First-principles data

formula & system & theory & remark & log10 of the gas-surface reaction rate in s⁻¹ per free site at a reactant gas pressure of 1 Torr and 100 °C & log10 of the gas-surface reaction rate in s⁻¹ per free site at a reactant gas pressure of 1 Torr and 200 °C & log10 of the gas-surface reaction rate in s⁻¹ per free site at a reactant gas pressure of 1 Torr and 300 °C & log10 of the gas-surface reaction rate in s⁻¹ per free site at a reactant gas pressure of 1 Torr and 400 °C & log10 of the rate constant in s⁻¹ from the adsorbed state at 100 °C & log10 of the rate constant in s⁻¹ from the adsorbed state at 200 °C \\
\hline
α-cristobalite SiO2(101) with 4.9 single silanols per nm² & reaction O-Hf(C5H5)(NMe2)(OH)* + H2O → O-Hf(C5H5)(OH)2* + HNMe2 (co-reactant's ligand exchange; following O-H* + HfCp(NMe2)3 → O-Hf(C5H5)(NMe2)2* + HNMe2 and then O-Hf(C5H5)(NMe2)2* + H2O → O-Hf(C5H5)(NMe2)(OH)* + HNMe2; the grafted Hf is bonded to one O of the surface), 1.63 nm² cell & transition-state theory on HSE06-D3(BJ)//r²SCAN+rVV10 & r2SCAN+rVV10 missed its lab check on barriers & 4.7 & 3.8 & 3.2 & 2.8 & 7.3 & 8.1 \\